Within r²SCAN with HSE06 band edges, a bromine-on-oxygen antisite (BrO) in SrBiO2Br (Cmcm) (in the growth that favours it most) (remark: further charges may be stable) is found to have an E_form (E_F at midgap) of 2.54 eV. Hydrogen at an interstitial site (H_i) in NaAgZnF4 (Imma) was studied in HSE06 hybrid DFT, where its charge-state transition level (+/-) referenced to the VBM equals 2.99 eV and its charge-state transition level (+/-) under the CBM equals 0.79 eV. Interstitial Rb in Rb3Pr3P4S16 (P-1) (in the growth that favours it most) was studied in r²SCAN+rVV10 with HSE06 band edges (remark: further charges may be stable), where its E_form at the VBM (q = +1) equals -1.10 eV. A complex of hydrogen at an interstitial site and a nitrogen-on-boron antisite (H_i–N_B) in hexagonal boron nitride was studied in PBE0 (remark: at or just beyond a band edge in HSE06), where its charge-state transition level (2+/+) referenced to the VBM equals 0.19 eV and its charge-state transition level (2+/+) under the CBM equals 6.11 eV. Within r2SCAN meta-GGA, the (010) MgZrZnGa surface (Pmmm) (MgGa termination above ZrZn) is found to have an E_vac − E_F of 3.70 eV. Within r2SCAN meta-GGA, the (10-11) ScTiNi2Sn2 surface (R3m) (Sc termination above Sn and, on the other side, Ni termination above Sn) is found to have a mean surface excess energy per unit area of 1.84 J m-2 and an average of the principal surface stresses (mean of both faces, tension positive) of 0.6 N/m. Interstitial Li in C (Fd-3m) was studied in HSE06 hybrid DFT (remark: further charges may be stable), where its charge-state transition level (+/0) referenced to the VBM equals 4.74 eV and its charge-state transition level (+/0) under the CBM equals 0.56 eV. A neutral selenium vacancy (VSe) in calcium selenate (Cmce) (Se-rich) was studied in r2SCAN meta-GGA, where its defect formation enthalpy ΔH_f equals 6.47 eV. A calcium-on-titanium antisite (CaTi) in CaTi2O5 (Pbam) (site 4h at 0.12 0.64 0.5, in the growth that favours it most) was studied in r²SCAN with HSE06 band edges, where its E_form (E_F at midgap) equals 2.80 eV. Sr3Cu2O4I2 (I4/mmm) was studied in r²SCAN+rVV10, where its atomic volume equals 19.2 Å³ per atom. Within r2SCAN meta-GGA, the (110) Gd2HfO5 surface (Cmcm) (3 O termination above Hf, from the bulk band edges) is found to have an electron affinity of 1.62 eV. A sulfur-on-cadmium antisite (SCd) in Cd3BeS4 (P-43m) (in the growth that favours it most) was studied in r²SCAN with HSE06 band edges (remark: further charges may be stable), where its E_form (E_F at midgap) equals 1.72 eV. A neutral copper vacancy (VCu) in Cu5Sn2S7 (C2) (site 4c at 0.15 0.99 0.43, Cu-rich) was studied in r2SCAN meta-GGA, where its E_f (unrelaxed) equals 1.10 eV and its change in net magnetisation equals 0.0 μB. the (011) NaCuZr2F11 surface (P-1) (a half-occupied layer of F termination above 2 F, from the bulk band edges) was studied in r2SCAN meta-GGA, where its electron affinity equals 6.26 eV. The (010) surface of Na3LiP2O7 (C2221) (ending in Li over half a plane of Na and 2 O) was studied in r2SCAN meta-GGA, where its energy of occupied surface states above the valence band maximum equals 0.24 eV and its direction-averaged surface stress (tensile positive) equals 0.0 N/m. the (10-10) LaNb7O19 surface (P321) (2 O termination above O and 3 O, from the bulk band edges) was studied in HSE06 hybrid DFT, where its ionization potential equals 7.37 eV.